DFT results

Within DFT-PBE, the (110) surface of WCrN2 (I4mm) (5.9 Å film) (remark: doubtful) is found to have a work function of 4.12 eV.
A (10-11)-cut slab of Sb (~11 Å thick, outermost Sb replaced by In) was studied in DFT-PBEsol (remark: doubtful: a label or description may not fit the structure that was computed), where its density of states within about 0.2 eV of the Fermi level equals 0.322 states/eV per atom.
Within WC, orthorhombic LaScTa2O8 (C222, No. 21) is found to have an energy of formation of -3.28 eV/atom.
Within DFT-PBEsol, the F(N) defect in cubic Ti4C3N (Pm-3m, No. 221) (1 of 4 replaced) is found to have a density of states within about 0.4 eV of the Fermi level of 0.265 states/eV per atom.
the InP(1 1 0) surface (4.2 Å thick layer) was studied in DFT-PBEsol, where its surface energy equals 0.58 J/m2. Measurements on the (110) surface of InP (F-43m) find a surface energy of 0.86 J/m² ((110) face, fracture surface energy).
A neutral Si vacancy (4-fold site) in gamma-Si3N4 (Fd-3m) (28-atom cell) was studied in DFT-PBE (remark: doubtful: the cell, or its vacuum, may be too small for this result), where its mean outward shift of the defect site's first shell of neighbours equals 0.314 Å and its largest shift of a host atom equals 0.325 Å.
Within PET-OMat-S (machine-learned potential), ScInN2 (P4/mmm) is found to have a volume of 12.3 Å³/atom.
Within DFT-PBEsol, the Al(Si) defect (next to 4 Si) in rhombohedral Sn2GeSi5 (R3m, No. 160) (1 of 20 replaced) is found to have a density of states within about 0.4 eV of the Fermi level of 0.136 states/eV per atom.
Within MACE-MPA-0 (machine-learned potential), rhombohedral In2AlGaO6 (R3, No. 146) is found to have an elastic Debye temperature of 533.4 K.
Within HSE06@PBE, zinc-blende SiGe is found to have a theoretical band gap of 1.10 eV. Measurements on Si0.5Ge0.5 (alloy, amorphous) find an optical gap of 1.43 eV (film, hydrogenated a-Si,Ge:H, about 50 at.% Ge, magnetron sputtered, Tauc plot).
monoclinic Ge3SnSi2N8 (Pm, No. 6) was studied in rev-vdW-DF2 (remark: doubtful: the cell and its end members may not have kept one structure), where its energy of mixing from Ge3Si3N8 and Ge3Sn3N8 in the P-6 structure equals 62.95 meV/atom.
Within vdW-DF-cx, a 2D form of monoclinic GeSSe (P21/m, No. 11) (3-layer stack) is found to have a work function of 5.71 eV.
Within LAK, the Sn(P) defect in trigonal In4PAs2Sb (P3m1, No. 156) (1 of 4 replaced) is found to have a theoretical gap between filled and empty levels of 0.000 eV.
orthorhombic NbWMo2S8 (Pmm2, No. 25) was studied in DFT (LDA) (remark: doubtful: it includes the strain energy of another functional's geometry), where its energy of mixing from WMoS4 and NbMoS4 in the Pmmn structure equals 1.569 meV/atom.
Within DFT-PBE, the Vac(Hf)⁰ defect in rhombohedral HfTa2NbC3 (R3m, No. 160) (28-atom supercell) is found to have a mean outward shift of the defect site's first shell of neighbours of 0.038 Å and a largest shift of a host atom of 0.063 Å.
The (111) surface of NaTl-type LiZn (Fd-3m) (14.0 Å film) was studied in DFT-PBE, where its surface energy equals 1.30 J/m2.
rhombohedral ZnHfO3 (R3c, No. 161) was studied in MACE-MPA-0+D3(BJ) (machine-learned potential), where its bulk modulus equals 127 GPa.
Within DFT-PBEsol, rhombohedral In3GaO6 (R3, No. 146) is found to have a lattice constant a of 5.392 Å, a lattice constant c of 14.23 Å, a density of 7.092 g/cm³, a mean distance to the nearest neighbour of 2.050 Å and a mean distance from In to its 6 nearest neighbours of 2.193 Å.
Within DFT-PBE, the (11-20) surface of InGaMgO4 (R3m) (5.0 Å film) is found to have an ionization energy of 5.62 eV.
the hexagonal La3ScGe3(11-20) surface (P-6m2, No. 187) (7.0 Å thick layer) was studied in DFT-PBE, where its work function equals 3.44 eV.
Within DFT-PBE, L12 LaSn3 (Pm-3m, No. 221) is found to have an energy of formation of -0.58 eV/atom. In experiments on it, the formation enthalpy is -253.6 kJ/mol.
Within DFT-PBE, monoclinic Ge5Si4C3 (Cm, No. 8) is found to have a mean distance from Ge to its nearest neighbour of 2.094 Å.
the hexagonal FePd(10-10) surface (P63/mmc, No. 194) (7.0 Å thick layer) was studied in DFT-PBEsol, where its work function equals 4.90 eV.
Within DFT (r2SCAN), monoclinic HfAl3 (C2/m, No. 12) is found to have a density of states within about 0.4 eV of the Fermi level of 0.252 states/eV per atom.